Simulation summary

With harmonic transition-state theory on r²SCAN+rVV10//rev-vdW-DF2, we obtain for the reaction Mo(CH2CHCH2)Cp(CO)2* → Mo(CH2CHCH2)(CO)2* + (Cp)* on Mo(110) precovered with 4.6 O per nm² (simulation cell of 1.75 nm² in the surface plane) (remark: the same calculation in rev-vdW-DF2 missed its lab check on clean surfaces' barriers; the barrier may be too high, as the path starts above the reactants' lowest state; any barrier to entering the layer is left out; DFT didn't follow the whole path; may be too fast, as any rise to the separated fragments isn't counted) a log10 of the reactive sticking coefficient at 300 °C, neglecting site blocking by the layer of 0.0.

Calculations on the reaction Cu(Me-amd)* → Cu(CH3NC(CH3)NCH2)* + H* on Al-terminated θ-CuAl2(001) precovered with 21.9 Cu per nm² (1.46 nm² cell, Me-amd: N,N'-dimethylacetamidinate) with harmonic transition-state theory on RPBE//rev-vdW-DF2 (remark: the layer has a lower arrangement that the search missed; the surface itself rearranges; counts from the reactant's rearranged layer; the top may be too high, as its layer is in a higher form than the reactant's; the layer is metastable; may be too fast, as any rise to the separated fragments isn't counted) yield a log10 of the fraction of gas-phase collisions with the surface that lead to reaction at 300 °C of 0.0.

Calculations on the surface reaction SiH<sub>4</sub>* → SiH<sub>3</sub>* + H* on CsCl-type RuSi (110), Ru/Si-terminated, carrying 13.4 O per nm² beforehand (simulation cell of 0.97 nm² in the surface plane) with harmonic transition-state theory on rev-vdW-DF2 (remark: this method missed its lab check on clean surfaces' barriers; the layer has a lower arrangement that the search missed; the surface itself rearranges; counts from the reactant's rearranged layer; the top may be too high, as its layer is in a higher form than the reactant's; may include a further rebuilding of the surface; DFT didn't follow the whole path; an earlier saddle may be higher) yield a log10 of the reactive sticking coefficient at 300 °C, neglecting site blocking by the layer of -6.5.

With harmonic transition-state theory on RPBE//rev-vdW-DF2, we obtain for Ir(acac)3(ads) → Ir(CH<sub>3</sub>C(O)CC(CH<sub>3</sub>)O)(acac)2(ads) + H(ads) on CO-precovered Ir(211) (5.5 CO/nm²) (1.82 nm² cell, acac: acetylacetonate) (remark: any barrier to entering the layer is left out; may be too fast, as any rise to the separated fragments isn't counted) a log10 of the reactive sticking coefficient at 300 °C, neglecting site blocking by the layer of -35.4.

Calculations on the decomposition of CH<sub>3</sub>CH(CH<sub>3</sub>)OH* into CH<sub>3</sub>CH(CH<sub>2</sub>)OH* and H* over Ru(0001) with MeCp preadsorbed at 1.9 × 10¹⁴ cm⁻² (simulation cell of 1.59 nm² in the surface plane) with harmonic transition-state theory on RPBE//rev-vdW-DF2 (remark: any barrier to entering the layer is left out; may be too fast, as any rise to the separated fragments isn't counted) yield a log10 of the reactive sticking coefficient at 300 °C, neglecting site blocking by the layer of -15.9.

Calculations on the reaction MoCl5* → MoCl4* + Cl* on Si-terminated tetragonal MoSi2(112) precovered with 4.8 Cl per nm² (1.24 nm² cell) with harmonic transition-state theory on optB88-vdW//rev-vdW-DF2 (remark: the same calculation in rev-vdW-DF2 missed its lab check on clean surfaces' barriers; the surface itself rearranges; the layer rearranges into a higher form than its reference, and a lower one may exist; may be too fast, as any rise to the separated fragments isn't counted) yield a log10 of the reactive sticking coefficient at 300 °C, neglecting site blocking by the layer of -0.1.

With harmonic transition-state theory on optB88-vdW//rev-vdW-DF2, we obtain for the reaction Rh(EtCp)(cod)* → Rh(EtCp)* + cod* on Rh(111) precovered with 1.3 (EtCp) per nm² (1.57 nm² cell, cod: 1,5-cyclooctadiene) (remark: the same calculation in rev-vdW-DF2 missed its lab check on clean surfaces' barriers; any barrier to entering the layer is left out; DFT didn't follow the whole path; may be too fast, as any rise to the separated fragments isn't counted) a log10 of the reactive sticking coefficient at 300 °C, neglecting site blocking by the layer of -2.8.

With harmonic transition-state theory on r²SCAN+rVV10//rev-vdW-DF2, we obtain for the reaction Sc(Me-amd)Cp2* → Sc(CH3NC(CH3)NCH2)Cp2* + H* on Al/Sc-terminated Al3Sc(111) precovered with 10.3 Sc per nm² (2.03 nm² cell, Me-amd: N,N'-dimethylacetamidinate) (remark: the same calculation in rev-vdW-DF2 missed its lab check on clean surfaces' barriers; may be too fast, as any rise to the separated fragments isn't counted; further bonds break past the saddle) a log10 of the fraction of gas-phase collisions with the surface that lead to reaction at 300 °C of 0.0.

With harmonic transition-state theory on rev-vdW-DF2, we obtain for the reaction Si2H6* → SiH3SiH2* + H* on Si-terminated IrSi(011) (axes b < a < c) precovered with 4.4 PF3 per nm² (simulation cell of 1.57 nm² in the surface plane) (remark: this method missed its lab check on clean surfaces' barriers; the saddle has no imaginary mode on a rigid slab; any barrier to entering the layer is left out) a log10 of the reactive sticking coefficient at 300 °C, neglecting site blocking by the layer of -3.2.

Calculations on the reaction Al(C2H5)2(EtCp)* → Al(C2H5)(EtCp)* + C2H5* on Al/Ru-terminated RuAl(110) with harmonic transition-state theory on rev-vdW-DF2 (remark: this method missed its lab check on barriers) yield a log10 of the fraction of gas-phase collisions with the surface that lead to reaction at 300 °C of 0.0.

With harmonic transition-state theory on optB88-vdW//rev-vdW-DF2, we obtain for the dissociation of adsorbed SiH<sub>3</sub>N(CH<sub>3</sub>)<sub>2</sub> into adsorbed N(CH<sub>3</sub>)<sub>2</sub> and SiH<sub>3</sub> on Si-terminated TaSi<sub>2</sub>(10-12) with 7.9 preadsorbed Cl atoms per nm² (simulation cell of 1.53 nm² in the surface plane) (remark: the same calculation in rev-vdW-DF2 missed its lab check on clean surfaces' barriers; the layer has a lower arrangement that the search missed; the surface itself rearranges; the layer rearranges into a higher form than its reference, and a lower one may exist; may include a further rebuilding of the surface; any barrier to entering the layer is left out; may be too fast, as any rise to the separated fragments isn't counted) a log10 of the reactive sticking coefficient at 300 °C, neglecting site blocking by the layer of -7.1.

Calculations on the reaction SiH<sub>2</sub>Cl<sub>2</sub>* → SiHCl<sub>2</sub>* + H* on Si-terminated MnP-type RhSi(011) (axes b < a < c) precovered with 8.8 Cl per nm² (simulation cell of 1.58 nm² in the surface plane) with harmonic transition-state theory on RPBE//rev-vdW-DF2 yield a log10 of the reactive sticking coefficient at 300 °C, neglecting site blocking by the layer of -24.0.

With harmonic transition-state theory on r²SCAN+rVV10//rev-vdW-DF2, we obtain for SiH<sub>2</sub>Cl<sub>2</sub>* → SiHCl<sub>2</sub>* + H* on I-precovered, Si-terminated Mo<sub>3</sub>Si(110) (5.9 I/nm²) (simulation cell of 1.35 nm² in the surface plane) (remark: the same calculation in rev-vdW-DF2 missed its lab check on clean surfaces' barriers; any barrier to entering the layer is left out) a log10 of the reactive sticking coefficient at 300 °C, neglecting site blocking by the layer of -11.4.

With harmonic transition-state theory on optB88-vdW//rev-vdW-DF2, we obtain for SiH<sub>2</sub>Cl<sub>2</sub>* → SiHCl<sub>2</sub>* + H* on Si-terminated C54-TiSi<sub>2</sub>(111) with 5.9 I/nm² preadsorbed (simulation cell of 1.36 nm² in the surface plane) (remark: the same calculation in rev-vdW-DF2 missed its lab check on clean surfaces' barriers; the layer has a lower arrangement that the search missed; the surface itself rearranges; counts from the reactant's rearranged layer; the top may be too high, as its layer is in a higher form than the reactant's) a log10 of the reactive sticking coefficient at 300 °C, neglecting site blocking by the layer of -10.1.

With harmonic transition-state theory on optB88-vdW//rev-vdW-DF2, we obtain for the reaction AlH3(N(CH3)3)* → AlH3* + N(CH3)3* on Al/Ir-terminated IrAl(110) precovered with 2.9 CH2CHCH2 per nm² (simulation cell of 1.02 nm² in the surface plane) (remark: the same calculation in rev-vdW-DF2 missed its lab check on clean surfaces' barriers; the barrier may be far too high, as the path may not begin at the reactant's lowest pose; only an estimate, as no saddle converged; may be too fast, as any rise to the separated fragments isn't counted) a log10 of the reactive sticking coefficient at 300 °C, neglecting site blocking by the layer of 0.0.

With harmonic transition-state theory on optB88-vdW//rev-vdW-DF2, we obtain for the reaction SiHCl3* → SiHCl2* + Cl* on Si-terminated NiSi2(111) precovered with 7.8 CO per nm² (1.15 nm² cell) (remark: the same calculation in rev-vdW-DF2 missed its lab check on clean surfaces' barriers; the layer has a lower arrangement that the search missed; the surface itself rearranges; counts from the reactant's rearranged layer; the top may be too high, as its layer is in a higher form than the reactant's; the layer is metastable; the barrier may be too low, as DFT didn't follow the whole path) a log10 of the reactive sticking coefficient at 300 °C, neglecting site blocking by the layer of -18.8.

Calculations on SiH<sub>4</sub>* → SiH<sub>3</sub>* + H* on F-precovered, Si-terminated tetragonal WSi<sub>2</sub>(112) (16.9 F/nm²) (simulation cell of 1.24 nm² in the surface plane) with harmonic transition-state theory on RPBE//rev-vdW-DF2 (remark: the layer has a lower arrangement that the search missed; the surface itself rearranges; the layer rearranges into a higher form than its reference, and a lower one may exist; may include a further rebuilding of the surface) yield a log10 of the reactive sticking coefficient at 300 °C, neglecting site blocking by the layer of -24.7.

With harmonic transition-state theory on r²SCAN+rVV10//rev-vdW-DF2, we obtain for the reaction Co(CH2CHCH2)(CO)3* → Co(CH2CHCH2)(CO)2* + CO* on Si-terminated CoSi2(111) precovered with 5.4 CH3 per nm² (1.49 nm² cell) (remark: the same calculation in rev-vdW-DF2 missed its lab check on clean surfaces' barriers; the surface itself rearranges; any barrier to entering the layer is left out; only an estimate, as no saddle converged; may be too fast, as any rise to the separated fragments isn't counted) a log10 of the reactive sticking coefficient at 300 °C, neglecting site blocking by the layer of -0.4.

With harmonic transition-state theory on RPBE//rev-vdW-DF2, we obtain for the reaction Ni(CH2CHCH2)(Cp)* → Ni(cyclo[CCHCHCHCH])(CH2CHCH2)* + H* on Al/Ni-terminated NiAl(110) precovered with 2.1 CH3CH(CH2)CH3 per nm² (simulation cell of 0.94 nm² in the surface plane) (remark: may be too fast, as any rise to the separated fragments isn't counted) a log10 of the reactive sticking coefficient at 300 °C, neglecting site blocking by the layer of -22.2.

Calculations on Al(CH<sub>3</sub>)<sub>2</sub>Cl* → Al(CH<sub>3</sub>)<sub>2</sub>* + Cl* on I-precovered, Al-terminated Al<sub>3</sub>Ta(110) (5.7 I/nm²) (simulation cell of 1.4 nm² in the surface plane) with harmonic transition-state theory on rev-vdW-DF2 (remark: this method missed its lab check on clean surfaces' barriers; the layer rearranges into a higher form than its reference, and a lower one may exist; any barrier to entering the layer is left out; may be too fast, as any rise to the separated fragments isn't counted) yield a log10 of the reactive sticking coefficient at 300 °C, neglecting site blocking by the layer of -2.5.

With harmonic transition-state theory on RPBE//rev-vdW-DF2, we obtain for SiH<sub>4</sub>* → SiH<sub>3</sub>* + H* on I-precovered, Si-terminated NbSi<sub>2</sub>(10-12) (5.2 I/nm²) (simulation cell of 1.53 nm² in the surface plane) (remark: the surface itself rearranges; the layer rearranges into a higher form than its reference, and a lower one may exist) a log10 of the reactive sticking coefficient at 300 °C, neglecting site blocking by the layer of -7.6.